Simulation summary

According to Meep, on r2SCAN with the gap of HSE06, the strontium aluminum arsenide SrAl2As2 [P6_3/mmc] has a wire-grid PER at 365 nm of 37.1 dB and a TM transmittance of the wire-grid polarizer at 365 nm of 57 %.
According to r2SCAN, the Pt-Hg-Zn compound Pt5HgZn4 [P4/mmm] has a volume of 14.8 Å³/atom.
According to AMSET without the carriers' screening of phonons (r2SCAN's bands fitted to HSE06's, with spin-orbit coupling), Bi1 Na1 Se1 Te1 [R3m] (temperature: 900, bands: hse06, carriers: holes, doping: 19) has a μ_p at 900 K from AMSET of 2 cm² V⁻¹ s⁻¹, an AMSET hole mobility along the second-best axis at 900 K of 3 cm² V⁻¹ s⁻¹, a fraction of hole scattering due to polar phonons in the pure crystal at 900 K of 94 %, a polar optical phonon scattering rate of holes in the pure crystal at 900 K of 522.8 per ps, a μ_p from AMSET at 900 K and 10¹⁹ holes/cm³ of 2 cm² V⁻¹ s⁻¹ and an electrical conductivity σ computed with AMSET for 10¹⁹ cm⁻³ hole doping at 900 K of 4 S/cm.
At the r2SCANh level, the magnesium hafnium vanadium oxide Mg6HfV2O10 [P2_1/m] shows a magnetic moment per atom of 0.00 μ_B/atom.
According to HSE06, rhombohedral lanthanum oxyfluoride [R-3m] has a calculated bandgap of 5.85 eV.
According to r2SCAN+U, the vanadium tungsten oxide VWO4 [Pc] has a heat of formation of -2.25 eV/atom.
According to r2SCAN, gallium phosphide has a calculated bandgap of 1.86 eV. When it is measured, the band gap is 2.24 eV (sphalerite, 298 K).
At the HSE06 level, the silver indium molybdenum sulfide Ag2In2Mo9S11 [C2/c] shows a volume of 19.8 Å³/atom.
According to r2SCAN+rVV10, Cs2SnCl4 [I4/mmm] has a B_0 of 21 GPa.
According to r2SCAN, the (11-20) surface plane of As38 B38 Be1 Te1 [P3] (remark: may be polar) has a surface energy σ of 1.72 J m⁻².
At the r2SCAN level, Al1 B4 Mg2 O1 [R-3m] shows a density of 2.92 g/cc, an E_coh per atom of 5.10 eV/atom and a total DOS at the Fermi energy of 0.139 per eV per atom.
According to r2SCAN, the copper silver zinc silicide Cu2Ag6Zn3Si2 [P4/mmm] has a heat of formation of 0.04 eV/atom.
At the r2SCAN+rVV10 level, the Ti-Nb compound TiNb2 [P-3m1] shows a volume of 17.6 Å³/atom.
According to G0W0 with spin-orbit coupling, the yttrium zirconium oxide Y2Zr4O11 [Cm] has a calculated bandgap of 6.09 eV.
At the r2SCAN level, the cobalt aluminum silicide CoAlSi [F-43m] shows a B_0 of 160 GPa.
At the r2SCAN level, lithium metaborate [Pbcm] shows a heat of formation of -2.50 eV/atom. In experiments on LiBO2 (P21/c), the formation enthalpy is -1032.2 kJ/mol (298.15 K).
At the r2SCAN level, the (100) surface plane of Be2 Ge1 N2 [Cmc2_1] shows a surface energy σ of 1.50 J m⁻².
According to r2SCAN, F14 Mg2 Ti2 Xe1 [P-1] has a volume of 15.2 Å³/atom.
According to r2SCAN, from the optical spectrum, Zn3Ta2Se3 [Pmc21] (wavelength: 555, thickness: 200) has an intraband plasma frequency of 1.85 eV.
At the r2SCAN level, KMn4As3 [P4/mmm] shows a heat of formation of -0.57 eV/atom.
At the r2SCAN level, the hafnium zirconium oxide Hf2ZrO3 [P-62m] shows a shear modulus μ of 136 GPa and an E of 339 GPa.
At the r2SCAN level, the Sc-Zr-Ru compound ScZr7Ru [R3] shows a calculated bandgap of 0.00 eV.
At the r2SCAN level, the Cu-Be-Zn compound Cu4Be3Zn [P4/mmm] shows a shear modulus μ of 68 GPa and an E of 176 GPa.
At the r2SCANh level, MgGa(CN2)2(OH) [P1] shows a volume of 10.4 Å³/atom.
At the r2SCAN level, the niobium iron cobalt antimonide Nb2FeCo3Sb3 [Imm2] shows a density of 8.46 g/cc, a ΔE vs. competing phases of 93 meV per atom and an E_coh per atom of 4.60 eV/atom.
According to Boltzmann equation in r2SCAN, rock-salt MgSe [Fm-3m] (temperature: 300) has a mean phonon thermal conductivity at 300 K calculated with the r2SCAN functional of 10.8 W/m·K, a lowest directional κ_L at 300 K (r2SCAN, phonon BTE) of 10.78 W/m·K, a κ_L,max/κ_L,min at 300 K (r2SCAN, BTE) of 1.00, an average phonon linewidth-to-frequency ratio at 300 K from the Boltzmann transport equation with r2SCAN of 3.21 % and a ratio of coherence conductivity κ_c to total lattice thermal conductivity κ_L at 300 K (BTE with the r2SCAN functional) of 1.01 %.
According to r2SCAN+rVV10, the (102) surface plane of hafnium triselenide [P2_1/m] has a surface energy σ of 0.31 J m⁻².
At the HSEsol level, In2SeS [R3m] shows a calculated minimum direct band gap of 1.47 eV, a density of 5.07 g/cc and a ΔE vs. competing phases of 6 meV per atom.
According to r2SCAN, yttrium heptatantalate [P-6c2] has a shear modulus μ of 57 GPa and an E of 156 GPa.
According to Meep, on r2SCAN+U with the gap of HSE06, Cu2TaNbO6 [C2] has a wire-grid PER at 193 nm of 44.3 dB and a TM transmittance of the wire-grid polarizer at 193 nm of 28 %.
According to AMSET without the carriers' screening of phonons (r2SCAN's bands fitted to HSE06's, with spin-orbit coupling), Ag2ZnSiTe4 [I-42m] (temperature: 600, bands: hse06, carriers: holes, doping: 19) has a Seebeck coefficient calculated with AMSET at 600 K and a hole concentration of 10¹⁹ cm⁻³ of 315 uV/K, a maximum p-type power factor at 600 K from AMSET of 14.4 μW/(cm K²), a peak thermoelectric power factor (PF) for holes along the most favorable axis calculated with AMSET at 600 K of 16.0 μW/(cm K²), a p-type power factor anisotropy at 600 K (AMSET, best-axis peak over worst-axis value at the same doping) of 1.5 and a figure of merit zT at 600 K and optimal hole doping, using an assumed value of κ_l of 0.49.
According to r2SCAN+DMFT at 600 K, Ge2 Ni1 O7 Si1 [P1] (double counting: following, kelvin: 600) has a magnetic-ion PDOS normalized to the total DOS at the poorer DMFT gap edge (0 when the gap is absent or determined by a wide band) of 0.00 %.